Relaxed structures from a DFT study of the B20 CoSi(001) / 7 atomic planes of N-terminated rock-salt TaN(111) / B20 CoSi(001) junction

They can include metastable forms and reference structures, such as a clean host or a free molecule. Learned potentials proposed many of the starting structures, and made any amorphous part.

The stack (Co100N48Si100Ta36), relaxed in r2SCAN under constraints:
284
Lattice="6.2043 0 0 -3.1022 15.7141 0 0 0 44" pbc="T T F"
Co 0.307 1.829 5.027
Co 3.409 4.972 5.027
Co 0.307 8.114 5.027
Co 3.409 11.257 5.027
Co 0.307 14.4 5.027
Si 2.439 0.913 5.076
Si -0.663 4.056 5.076
Si 2.439 7.198 5.076
Si -0.663 10.341 5.076
Si 2.439 13.484 5.076
Si 4.963 0.328 5.894
Co 4.063 2.484 5.938
Si 1.861 3.471 5.894
Co 0.961 5.627 5.938
Si -1.241 6.614 5.894
Co 4.063 8.77 5.938
Si 1.861 9.757 5.894
Co 0.961 11.913 5.938
Si -1.241 12.9 5.894
Co -2.142 15.056 5.938
Co 1.864 1.574 7.206
Co 4.967 4.716 7.206
Co 1.864 7.859 7.206
Co -1.238 11.002 7.206
Co 1.864 14.145 7.206
Si -0.268 2.49 7.255
Si 2.834 5.632 7.255
Si -0.268 8.775 7.255
Si 2.834 11.918 7.255
Si -0.268 15.061 7.255
Co 4.313 0.918 8.117
Si 3.413 3.074 8.073
Co 1.211 4.061 8.117
Si 0.311 6.217 8.073
Co 4.313 7.204 8.117
Si 3.413 9.36 8.073
Co 1.211 10.346 8.117
Si 0.311 12.502 8.073
Co -1.891 13.489 8.117
Si -2.791 15.645 8.073
Si 2.435 0.91 9.428
Co 0.303 1.837 9.386
Si -0.667 4.071 9.429
Co 3.407 4.985 9.396
Co 0.309 8.122 9.409
Si -0.664 10.335 9.441
Co 3.395 11.25 9.387
Si 2.436 13.474 9.437
Co 0.307 14.397 9.385
Si 2.438 7.213 9.452
Si 4.966 0.311 10.231
Si 1.854 3.482 10.245
Si -1.235 12.894 10.242
Co 4.054 2.491 10.266
Co 0.961 5.644 10.306
Si -1.234 6.637 10.265
Co 4.066 8.771 10.308
Si 1.861 9.753 10.279
Co 0.967 11.903 10.294
Co -2.139 15.047 10.273
Co 1.86 1.573 11.544
Co -1.238 11.031 11.531
Si -0.278 2.494 11.587
Co 4.971 4.747 11.55
Si 2.829 5.659 11.635
Co 1.865 7.866 11.61
Si 2.836 11.897 11.642
Co 1.866 14.126 11.569
Si -0.272 15.036 11.615
Si -0.28 8.813 11.704
Co 4.291 0.913 12.399
Si 3.389 3.089 12.367
Si 0.329 12.453 12.449
Si -2.792 15.631 12.391
Co 1.21 4.082 12.474
Si 0.319 6.245 12.468
Co 4.318 7.213 12.512
Si 3.455 9.372 12.458
Co 1.222 10.338 12.492
Co -1.889 13.492 12.47
Co 0.3 1.776 13.71
Si -0.653 4.039 13.736
Co 3.408 4.935 13.737
Co 3.458 11.21 13.798
Co 0.323 14.359 13.761
Si 2.416 0.892 13.881
Si 2.409 7.173 13.897
Co 0.286 8.122 13.861
Si 2.477 13.411 13.914
Si 4.91 0.302 14.462
Co 4.04 2.464 14.46
Si -1.177 12.826 14.526
Si 1.819 3.385 14.614
Si -1.23 6.456 14.602
Si 1.879 9.658 14.579
Co -2.138 14.981 14.622
Co 0.982 5.579 14.735
Co 3.987 8.645 14.716
Si -0.721 10.327 14.673
Co 0.99 11.822 14.66
Ta 4.861 4.119 16.274
Ta 0.15 1.379 16.382
Ta 3.144 11.669 16.404
Ta 1.753 14.356 16.448
Ta 3.092 6.621 16.513
Ta 3.382 1.338 16.646
Ta 0.083 6.706 16.921
Ta -1.491 14.421 16.951
Ta -1.676 9.215 17.106
Ta 0.148 11.591 17.061
Ta 1.575 3.945 17.172
N 4.868 2.308 17.333
N 3.31 4.823 17.274
N -1.522 12.546 17.416
N 0.219 15.216 17.378
N 1.727 2.021 17.452
N 1.735 12.642 17.481
N 3.136 15.349 17.511
N -0.029 4.919 17.641
N 1.704 7.495 17.623
N 4.575 7.394 17.687
N 2.944 10.126 17.696
N 0.051 9.831 17.848
Ta 1.663 9.157 19.001
N 4.737 0.441 20.156
N 1.661 0.507 20.249
N 4.72 5.682 20.208
N 1.623 10.774 20.232
N 0.145 3.02 20.299
N 3.134 3.033 20.295
N 0.231 8.3 20.331
N 3.033 8.321 20.29
N 1.622 5.864 20.431
N 0.06 13.419 20.376
N 3.218 13.419 20.365
N -1.477 10.96 20.472
Ta 4.736 2.18 21.028
Ta 4.717 7.446 21.048
Ta -2.956 15.29 21.045
Ta 0.112 4.806 21.138
Ta 0.027 15.289 21.108
Ta 3.134 4.808 21.157
Ta 1.649 12.724 21.263
Ta -0.041 10.051 21.428
Ta 1.634 2.258 21.536
Ta 3.278 10.064 21.451
Ta -1.452 12.744 21.6
Ta 1.598 7.369 21.845
N 1.628 3.988 22.344
N -1.488 9.066 22.349
N -1.464 14.507 22.343
N -0.015 1.268 22.442
N 1.677 14.512 22.444
N 3.343 1.249 22.472
N 4.72 4.07 22.452
N -0.084 6.526 22.52
N 3.317 6.553 22.538
N 1.636 9.265 22.649
N 0.187 11.741 22.608
N 3.038 11.74 22.621
Ta 4.792 0.435 23.588
Ta 4.736 5.549 23.724
Ta 1.576 10.916 23.899
N 1.835 2.29 24.895
N 0.099 4.776 24.858
N 4.67 2.149 25.032
N 1.454 7.322 25.039
N 0.073 9.956 24.971
N 1.612 12.622 25.044
N -2.91 15.51 25.026
N 3.071 10.06 25.086
N 0.379 15.176 25.058
N 3.206 4.946 25.155
N -1.379 7.245 25.21
N -1.371 12.752 25.432
Ta 1.923 0.524 25.563
Ta 0.094 3.017 25.598
Ta 3.163 8.173 25.552
Ta 3.14 13.689 25.596
Ta -1.447 10.809 25.763
Ta 3.325 3.191 26.023
Ta 1.549 5.571 25.982
Ta 0.03 8.294 26.088
Ta 0.322 13.594 26.13
Si 4.424 6.492 27.844
Si 4.461 0.261 27.915
Co 2.347 1.186 27.862
Si 1.342 3.454 27.887
Co -0.827 4.293 27.855
Co 2.238 7.497 27.858
Co 2.325 13.783 27.879
Si 1.411 9.702 28.028
Co -0.694 10.629 27.994
Si -1.731 12.782 28.024
Si 3.924 9.04 28.128
Si -2.379 15.418 28.51
Si 0.664 5.948 28.572
Co -0.167 1.841 28.701
Si 3.845 2.827 28.669
Co 2.897 5.015 28.68
Si 0.809 12.225 28.663
Co -0.161 14.394 28.691
Co -0.189 8.078 28.753
Co 2.981 11.233 28.778
Co 3.823 0.936 30.04
Co 0.717 4.082 30.016
Si 4.775 5.004 30.035
Co 3.816 7.266 29.977
Co -2.389 13.553 30.037
Si 1.686 1.859 30.057
Si 1.704 8.156 30.082
Co 0.754 10.366 30.108
Si -1.4 11.261 30.128
Si 1.679 14.445 30.093
Si 2.262 5.606 30.835
Co 0.058 0.301 30.931
Si 5.381 2.457 30.856
Co 3.163 3.446 30.911
Co 0.041 6.564 30.912
Si -0.865 8.733 30.873
Si 2.289 11.884 30.895
Co 0.064 12.877 30.936
Si -0.843 15.037 30.872
Co 3.158 9.72 30.995
Co 2.26 1.211 32.208
Si 1.295 3.433 32.243
Co -0.841 4.35 32.19
Si 4.392 6.573 32.235
Co 2.266 7.473 32.203
Co -0.835 10.626 32.237
Co 2.265 13.78 32.217
Si 4.398 0.292 32.257
Si 1.297 9.7 32.281
Si -1.802 12.862 32.259
Co -0.188 1.869 33.105
Si 3.815 2.854 33.055
Co 2.915 5.007 33.099
Si 0.711 5.987 33.054
Co -0.191 8.137 33.111
Si 3.82 9.131 33.081
Co 2.921 11.3 33.122
Si 0.716 12.282 33.07
Co -0.187 14.439 33.11
Si -2.389 15.427 33.064
Co 3.823 0.952 34.383
Si 1.691 1.867 34.432
Co 0.721 4.095 34.383
Si 4.793 5.011 34.432
Co 3.823 7.237 34.383
Si 1.691 8.153 34.432
Co 0.721 10.38 34.383
Si -1.411 11.296 34.432
Co -2.381 13.523 34.383
Si 1.691 14.438 34.432
Co 0.068 0.295 35.294
Si 5.372 2.451 35.25
Co 3.17 3.438 35.294
Si 2.27 5.595 35.25
Co 0.068 6.582 35.294
Si -0.832 8.738 35.25
Co 3.17 9.725 35.294
Si 2.27 11.88 35.25
Co 0.068 12.867 35.294
Si -0.832 15.024 35.25
Si 4.398 0.29 36.611
Co 2.266 1.206 36.562
Si 1.296 3.433 36.611
Co -0.836 4.349 36.562
Si 4.398 6.577 36.611
Co 2.266 7.492 36.562
Si 1.296 9.72 36.611
Co -0.836 10.636 36.562
Si -1.806 12.861 36.611
Co 2.266 13.778 36.562
Si 3.82 2.849 37.429
Si 0.717 5.992 37.429
Si 3.82 9.134 37.429
Si 0.717 12.277 37.429
Si -2.385 15.421 37.429
Co -0.183 1.863 37.473
Co 2.919 5.005 37.473
Co -0.183 8.148 37.473
Co 2.919 11.29 37.473
Co -0.183 14.434 37.473

The stack (Co99N48Si99Ta36), relaxed in r2SCAN under constraints:
282
Lattice="6.2043 0 0 -3.1022 15.7141 0 0 0 44" pbc="T T F"
Co 4.65 0.257 6.5
Si 3.68 2.484 6.549
Co 1.548 3.4 6.5
Si 0.578 5.627 6.549
Co 4.65 6.543 6.5
Si 3.68 8.77 6.549
Co 1.548 9.686 6.5
Si 0.578 11.913 6.549
Co -1.554 12.829 6.5
Si -2.524 15.055 6.549
Co 2.201 0.913 7.411
Si -0.001 1.9 7.367
Co 5.304 4.056 7.411
Si 3.102 5.043 7.367
Co 2.201 7.199 7.411
Si -0.001 8.185 7.367
Co -0.901 10.341 7.411
Si 3.102 11.328 7.367
Co 2.201 13.484 7.411
Si -0.001 14.471 7.367
Co 0.003 0.002 8.679
Si 4.075 0.918 8.728
Co 3.105 3.145 8.679
Si 0.973 4.061 8.728
Co 0.003 6.288 8.679
Si 4.075 7.204 8.728
Co 3.105 9.431 8.679
Si 0.973 10.347 8.728
Co 0.003 12.573 8.679
Si -2.129 13.489 8.728
Si 1.552 1.503 9.546
Si 4.654 4.645 9.546
Si 1.552 7.788 9.546
Si -1.55 10.931 9.546
Si 1.552 14.074 9.546
Co 5.554 2.489 9.59
Co 2.452 5.632 9.59
Co -0.65 8.775 9.59
Co 2.452 11.918 9.59
Co -0.65 15.061 9.59
Co 4.645 6.554 10.85
Co 4.653 0.254 10.879
Si 3.678 2.458 10.912
Co 1.546 3.391 10.861
Si 0.576 5.629 10.891
Si 3.671 8.789 10.899
Co 1.543 9.703 10.861
Si 0.572 11.907 10.907
Co -1.565 12.844 10.878
Si -2.528 15.067 10.925
Si 0.003 1.889 11.74
Co 5.305 4.044 11.733
Si 3.101 5.038 11.702
Si 0.001 8.203 11.713
Si 3.09 11.345 11.738
Co 2.207 0.891 11.792
Co 2.192 7.226 11.751
Co -0.911 10.334 11.757
Co 2.185 13.493 11.794
Si 0.011 14.482 11.754
Co 3.113 3.118 13.023
Si 0.972 4.067 13.048
Co 0.037 6.329 12.989
Si 4.076 7.242 13.03
Co 3.071 9.441 13.042
Co 0.018 12.57 13.008
Co -0.001 0.018 13.09
Si 0.962 10.314 13.133
Si -2.137 13.547 13.067
Si 4.074 0.883 13.181
Si 4.657 4.634 13.822
Co 2.441 5.656 13.859
Si -1.602 10.896 13.882
Si 1.574 1.483 13.959
Co 5.545 2.463 13.972
Si 1.571 7.833 13.95
Co -0.615 8.773 13.961
Co 2.377 11.932 14.037
Si 1.532 14.049 14.012
Co -0.569 15.075 14.075
Co 4.67 6.518 15.027
Co -1.507 12.826 15.039
Co 1.53 3.423 15.126
Si 0.44 11.738 15.238
Si 3.662 2.534 15.312
Si 0.587 5.601 15.268
Si 3.64 8.715 15.279
Si -2.461 15.033 15.323
Co 4.751 0.118 15.448
Co 1.471 9.673 15.639
Co 5.247 4.08 16.012
Si 3.171 4.966 15.969
Si 0.03 1.942 16.146
Co 2.299 7.035 16.055
Si 0.009 7.873 16.108
Co -1.149 10.224 16.112
Si 3.19 11.603 16.134
Co 2.272 1.02 16.228
Ta -0.221 14.202 16.769
N 1.579 14.879 17.444
N 1.574 9.92 17.749
N 2.988 12.337 17.724
N 2.91 1.94 17.833
N 4.334 4.665 17.75
N 2.956 7.335 17.823
N -0.233 7.418 17.839
N -1.649 15.068 17.8
N -0.219 1.813 17.915
N -1.665 9.967 17.926
N 1.406 4.611 17.967
N -0.031 12.612 18.011
Ta -0.287 3.712 18.538
Ta 4.359 0.713 18.57
Ta 1.365 6.423 18.61
Ta 0.011 9.291 18.785
Ta -1.574 11.848 18.925
Ta 3.025 14.116 18.919
Ta 2.871 3.579 18.996
Ta 4.422 6.502 19.006
Ta 3.054 9.041 18.994
Ta 1.442 11.704 19.018
Ta 1.449 1.026 19.081
N -0.125 5.516 20.035
N 5.856 0.244 20.145
N 1.172 2.956 20.112
N 4.582 2.976 20.148
N 3.112 0.199 20.218
N 2.908 5.51 20.184
N -1.505 8.248 20.16
N 1.321 8.175 20.175
N 3.039 10.839 20.215
N -0.194 10.782 20.308
N 1.543 13.418 20.305
N -1.754 13.323 20.411
Ta 2.903 2.083 21.305
Ta 2.967 7.364 21.297
Ta -1.729 15.185 21.382
Ta -0.081 1.968 21.453
Ta 1.325 4.672 21.469
Ta 4.644 4.729 21.52
Ta -0.316 7.197 21.521
Ta -1.888 9.789 21.566
Ta 1.448 10.024 21.61
Ta -0.004 12.512 21.567
Ta 1.368 15.088 21.648
Ta 2.86 12.379 21.708
N 2.999 3.783 22.645
N 1.404 6.458 22.586
N 1.436 1.11 22.71
N 4.488 1.27 22.652
N -0.177 3.803 22.702
N 4.349 6.487 22.742
N 2.908 8.949 22.843
N -0.222 9.04 22.762
N -1.651 11.6 22.767
N -0.349 14.211 22.796
N 3.019 14.245 22.795
N 1.418 11.552 23.07
Ta 1.343 2.915 23.821
Ta 3.022 0.319 23.939
Ta 2.89 5.528 23.943
Ta 4.545 2.97 24.013
Ta 1.37 8.074 23.953
Ta 1.365 13.443 24.022
Ta -0.219 10.884 24.15
Ta 4.384 8.11 24.229
Ta -1.836 13.574 24.304
N 1.424 4.632 24.945
N -0.215 7.227 24.944
N -0.127 2.147 25.009
N 4.469 4.702 25.033
N 3.001 2.126 25.088
N -0.295 12.557 25.086
N 2.854 7.228 25.197
N -1.702 9.845 25.279
N 2.841 12.654 25.34
N 1.233 15.178 25.336
N -1.608 15.278 25.307
N 1.195 9.654 25.395
Ta 6.016 0.44 25.822
Ta -0.084 5.499 25.76
Ta 2.821 10.734 25.83
Si 3.165 2.156 26.905
Si 0.902 8.943 27.176
Co 1.961 6.72 27.333
Co -1.287 9.88 27.344
Si 0.875 15.039 27.255
Co 1.852 0.257 27.375
Co 2.131 12.833 27.386
Co 4.985 3.504 27.454
Si 4.024 5.665 27.55
Si 0.89 2.499 27.566
Si -1.959 12.01 27.705
Si 3.415 8.281 28.104
Si 0.402 11.436 28.09
Co 5.613 0.883 28.226
Co 2.504 4.103 28.241
Co -0.578 7.322 28.19
Si -2.755 14.486 28.217
Si 0.41 5.144 28.26
Co 2.516 10.398 28.278
Co -0.501 13.579 28.34
Co 3.43 0.053 29.518
Si 1.286 7.312 29.513
Co 0.294 9.516 29.473
Si 1.333 0.976 29.557
Co 0.311 3.195 29.588
Si 4.353 4.066 29.571
Co 3.398 6.368 29.567
Si -1.819 10.38 29.613
Si 1.341 13.56 29.566
Co 3.427 12.626 29.653
Si 4.899 1.579 30.348
Si 1.867 4.713 30.397
Co -0.354 5.706 30.407
Si -1.239 7.871 30.352
Co 2.745 8.847 30.426
Si 1.829 11.001 30.411
Co -0.333 11.974 30.45
Si -1.212 14.163 30.415
Co 2.764 15.146 30.434
Co 2.731 2.553 30.492
Co 1.854 0.333 31.722
Co 4.947 3.477 31.724
Co 1.835 6.629 31.698
Si 0.877 8.838 31.745
Co -1.242 9.748 31.724
Co 1.849 12.91 31.737
Si 0.886 15.129 31.75
Si 0.869 2.543 31.773
Si 3.982 5.698 31.753
Si -2.207 11.973 31.789
Co 5.597 0.988 32.614
Si 3.407 1.976 32.582
Co 2.501 4.141 32.622
Si 0.296 5.12 32.562
Co -0.603 7.27 32.603
Si 3.401 8.252 32.564
Co 2.498 10.405 32.619
Si 0.307 11.404 32.581
Co -0.596 13.56 32.622
Si -2.802 14.551 32.575
Co 3.41 0.076 33.891
Si 1.278 0.992 33.94
Co 0.308 3.218 33.891
Si 4.38 4.134 33.94
Co 3.41 6.361 33.891
Si 1.278 7.277 33.94
Co 0.308 9.504 33.891
Si -1.824 10.42 33.94
Co 3.41 12.647 33.891
Si 1.278 13.563 33.94
Si 4.959 1.576 34.758
Co 2.757 2.563 34.802
Si 1.857 4.719 34.758
Co -0.345 5.706 34.802
Si -1.246 7.862 34.758
Co 2.757 8.848 34.802
Si 1.857 11.004 34.758
Co -0.345 11.991 34.802
Si -1.246 14.147 34.758
Co 2.757 15.134 34.802
Co 1.853 0.331 36.07
Si 0.883 2.558 36.119
Co 4.955 3.474 36.07
Si 3.985 5.7 36.119
Co 1.853 6.616 36.07
Si 0.883 8.843 36.119
Co -1.249 9.759 36.07
Si -2.219 11.986 36.119
Co 1.853 12.902 36.07
Si 0.883 15.129 36.119
Si 3.406 1.973 36.937
Si 0.304 5.116 36.937
Si 3.406 8.259 36.937
Si 0.304 11.402 36.937
Si -2.798 14.544 36.937
Co 5.608 0.986 36.981
Co 2.506 4.129 36.981
Co -0.596 7.272 36.981
Co 2.506 10.415 36.981
Co -0.596 13.558 36.981

The stack (Co99N48Si99Ta36), relaxed in r2SCAN under constraints:
282
Lattice="6.2043 0 0 -3.1022 15.7141 0 0 0 44" pbc="T T F"
Co 4.65 0.257 6.5
Si 3.68 2.484 6.549
Co 1.548 3.4 6.5
Si 0.578 5.627 6.549
Co 4.65 6.543 6.5
Si 3.68 8.77 6.549
Co 1.548 9.686 6.5
Si 0.578 11.913 6.549
Co -1.554 12.829 6.5
Si -2.524 15.055 6.549
Co 2.201 0.913 7.411
Si -0.001 1.9 7.367
Co 5.304 4.056 7.411
Si 3.102 5.043 7.367
Co 2.201 7.199 7.411
Si -0.001 8.185 7.367
Co -0.901 10.341 7.411
Si 3.102 11.328 7.367
Co 2.201 13.484 7.411
Si -0.001 14.471 7.367
Co 0.003 0.002 8.679
Si 4.075 0.918 8.728
Co 3.105 3.145 8.679
Si 0.973 4.061 8.728
Co 0.003 6.288 8.679
Si 4.075 7.204 8.728
Co 3.105 9.431 8.679
Si 0.973 10.347 8.728
Co 0.003 12.573 8.679
Si -2.129 13.489 8.728
Si 1.552 1.503 9.546
Si 4.654 4.645 9.546
Si 1.552 7.788 9.546
Si -1.55 10.931 9.546
Si 1.552 14.074 9.546
Co 5.554 2.489 9.59
Co 2.452 5.632 9.59
Co -0.65 8.775 9.59
Co 2.452 11.918 9.59
Co -0.65 15.061 9.59
Co 1.551 3.389 10.846
Co 4.649 6.564 10.844
Co 4.648 0.238 10.873
Si 3.683 2.444 10.901
Si 0.578 5.633 10.88
Si 3.669 8.806 10.902
Co 1.538 9.711 10.868
Si 0.569 11.916 10.933
Co -1.579 12.832 10.888
Si -2.529 15.048 10.932
Si 0.009 1.877 11.719
Co 5.315 4.041 11.713
Si 3.109 5.041 11.684
Co 2.195 7.235 11.743
Si 0.003 8.22 11.716
Co 2.225 0.879 11.787
Co -0.913 10.348 11.785
Si 3.07 11.352 11.762
Co 2.186 13.476 11.834
Si 0.004 14.47 11.767
Co 3.127 3.121 12.988
Si 0.988 4.062 13.015
Co 0.047 6.333 12.967
Si 4.079 7.252 13.013
Co 3.063 9.465 13.049
Co 0.01 12.608 13.039
Co 0.012 0.026 13.062
Si -2.149 13.553 13.121
Si 4.087 0.835 13.216
Si 0.938 10.353 13.189
Si 4.668 4.632 13.785
Co 2.454 5.653 13.828
Si 1.595 1.463 13.929
Co 5.576 2.45 13.927
Si 1.573 7.839 13.929
Si -1.588 10.905 13.913
Co -0.619 8.769 13.97
Co 2.265 11.94 14.138
Si 1.524 14.069 14.084
Co -0.625 15.064 14.061
Co 4.679 6.508 14.991
Co 1.566 3.426 15.077
Co -1.555 12.776 15.059
Si 3.705 2.55 15.236
Si 0.607 5.581 15.221
Si 3.627 8.719 15.255
Co 4.859 0.121 15.482
Co 1.468 9.679 15.665
Si 0.443 11.907 15.654
Si -2.273 14.984 15.683
Co 5.282 4.065 15.948
Si 3.203 4.953 15.948
Co 2.312 7.019 16.016
Co 2.349 1.053 16.128
Si 0.095 1.914 16.051
Si 0.034 7.819 16.07
Co -1.148 10.223 16.137
Si 3.156 11.496 16.116
N 0.171 12.448 17.403
N -1.656 15.045 17.483
N 1.567 14.969 17.46
N 2.899 1.93 17.713
N 4.33 4.638 17.657
N 1.62 9.794 17.676
N 3.016 12.298 17.683
N -0.142 1.838 17.807
N 2.978 7.246 17.783
N -0.253 7.318 17.779
N 1.424 4.581 17.905
N -1.692 9.787 17.852
Ta 4.417 0.843 18.516
Ta -0.269 3.724 18.477
Ta 1.368 6.392 18.558
Ta 3.095 14.091 18.638
Ta -1.417 11.672 18.693
Ta -0.166 14.08 18.685
Ta 0.022 9.181 18.759
Ta 2.877 3.538 18.926
Ta 1.404 11.511 18.894
Ta 1.442 1.029 18.967
Ta 4.427 6.413 18.952
Ta 3.046 8.968 18.966
N 5.866 0.103 20.003
N 4.617 2.84 19.987
N -0.126 5.44 20.008
N 3.126 0.112 20.081
N 1.19 2.887 20.058
N 2.923 5.424 20.122
N -1.54 8.141 20.128
N 1.333 8.051 20.117
N 3.087 10.755 20.11
N 1.534 13.364 20.059
N -0.311 10.693 20.232
N -1.737 13.26 20.157
Ta 2.954 1.999 21.181
Ta -0.123 1.839 21.331
Ta 2.966 7.239 21.322
Ta -1.754 15.159 21.265
Ta 4.638 4.524 21.445
Ta 1.352 4.57 21.415
Ta 1.366 9.96 21.382
Ta -0.083 12.458 21.399
Ta -0.376 7.094 21.497
Ta 2.819 12.267 21.524
Ta -1.896 9.664 21.556
Ta 1.411 14.975 21.563
N 4.482 1.163 22.549
N 1.356 6.34 22.541
N 1.488 1.071 22.562
N -0.167 3.644 22.629
N 3.042 3.641 22.597
N -0.172 8.972 22.61
N -1.703 11.55 22.645
N 3.034 14.143 22.631
N -0.353 14.152 22.61
N 4.421 6.337 22.666
N 2.81 8.914 22.687
N 1.353 11.495 22.863
Ta 1.383 2.829 23.74
Ta 3.056 0.169 23.84
Ta 2.943 5.491 23.76
Ta 1.377 7.996 23.822
Ta 1.334 13.376 23.894
Ta -0.236 10.749 23.987
Ta 4.576 2.926 24.051
Ta -1.809 13.447 24.128
N -0.289 7.176 24.83
N -0.074 1.975 24.861
N 1.507 4.487 24.85
N -0.278 12.451 24.934
N 3.013 2.006 24.987
N 4.625 4.54 25.148
N -1.603 15.162 25.128
N 2.579 7.05 25.202
N 2.835 12.611 25.183
N 1.18 9.624 25.291
N -1.72 9.82 25.275
N 1.235 15.093 25.258
Ta 6.056 0.303 25.728
Ta 0.122 5.474 25.701
Ta 4.33 7.867 25.683
Ta 2.779 10.743 25.746
Si 3.192 2.156 26.814
Si 0.886 9.028 27.109
Co 4.955 3.663 27.189
Co 2.046 6.8 27.211
Si 0.866 15.064 27.179
Co 1.841 0.301 27.32
Co -1.334 9.922 27.299
Co 2.103 12.891 27.31
Si 0.856 2.557 27.413
Si 4.055 5.736 27.501
Si -1.993 12.083 27.614
Si 0.359 11.496 28.025
Co 5.59 0.951 28.112
Co 2.478 4.162 28.13
Co -0.567 7.399 28.055
Si -2.775 14.545 28.144
Si 0.408 5.209 28.201
Si 3.364 8.378 28.154
Co 2.479 10.487 28.207
Co -0.52 13.631 28.261
Co 3.418 0.111 29.442
Si 4.326 4.089 29.449
Co 0.283 9.574 29.426
Si 1.311 1.045 29.457
Co 0.266 3.247 29.46
Co 3.369 6.428 29.49
Si 1.26 7.375 29.451
Si -1.834 10.464 29.549
Si 1.322 13.625 29.491
Co 3.407 12.687 29.575
Si 4.885 1.635 30.256
Si 1.846 4.76 30.301
Co -0.377 5.771 30.309
Si -1.245 7.931 30.279
Si 1.804 11.07 30.345
Si -1.231 14.232 30.333
Co 2.707 2.609 30.401
Co 2.739 8.914 30.362
Co -0.353 12.05 30.38
Co 2.753 15.21 30.351
Co 1.83 0.398 31.636
Co 4.927 3.537 31.628
Co 1.811 6.681 31.618
Co -1.263 9.808 31.649
Si 0.843 2.606 31.676
Si 3.96 5.749 31.667
Si 0.859 8.897 31.671
Si -2.227 12.039 31.714
Co 1.83 12.976 31.661
Si 0.867 15.195 31.665
Co 5.576 1.051 32.529
Si 3.385 2.037 32.494
Co 2.476 4.198 32.536
Si 0.271 5.174 32.474
Co -0.621 7.323 32.522
Si 3.384 8.308 32.491
Co 2.479 10.466 32.54
Si 0.286 11.469 32.506
Co -0.615 13.626 32.542
Si -2.821 14.615 32.494
Co 3.389 0.136 33.809
Co 0.287 3.278 33.809
Co 3.389 6.421 33.809
Co 0.287 9.564 33.809
Co 3.389 12.707 33.809
Si 1.257 1.052 33.858
Si 4.359 4.194 33.858
Si 1.257 7.337 33.858
Si -1.845 10.48 33.858
Si 1.257 13.623 33.858
Si 4.938 1.636 34.676
Co 2.736 2.623 34.72
Si 1.836 4.779 34.676
Co -0.366 5.766 34.72
Si -1.267 7.922 34.676
Co 2.736 8.908 34.72
Si 1.836 11.064 34.676
Co -0.366 12.051 34.72
Si -1.267 14.207 34.676
Co 2.736 15.194 34.72
Co 1.832 0.391 35.988
Si 0.862 2.618 36.037
Co 4.934 3.534 35.988
Si 3.964 5.76 36.037
Co 1.832 6.676 35.988
Si 0.862 8.903 36.037
Co -1.27 9.819 35.988
Si -2.24 12.046 36.037
Co 1.832 12.962 35.988
Si 0.862 15.189 36.037
Co 5.587 1.046 36.899
Si 3.385 2.033 36.855
Co 2.485 4.189 36.899
Si 0.283 5.176 36.855
Co -0.617 7.332 36.899
Si 3.385 8.319 36.855
Co 2.485 10.475 36.899
Si 0.283 11.462 36.855
Co -0.617 13.618 36.899
Si -2.819 14.604 36.855
